First-principles data

Q: What does DFT (r2SCAN) give for Mn2FeRh3 intermetallic (space group P4/mmm, tetragonal)?
A: The on-site magnetic moment m_Mn is 3.80 μ_B and the on-site magnetic moment m_Fe is 3.46 μ_B.

Task: estimate the DFT (r2SCAN) result for manganese iron germanide (Mn2FeGe5) (space group P-4n2, tetragonal).
Answer: on-site magnetic moment m_Fe -2.05 μ_B

Q: What does DFT (r2SCAN) give for TaFe4Cu (space group F-43m)?
A: The on-site magnetic moment m_Ta is -0.79 μ_B and the on-site magnetic moment m_Fe is 2.27 μ_B.

Q: What does r2SCAN+U+rVV10 give for CsCeCo2Br8 (space group R-3)?
A: The on-site magnetic moment m_Ce is 1.04 μ_B and the on-site magnetic moment m_Co is 2.57 μ_B.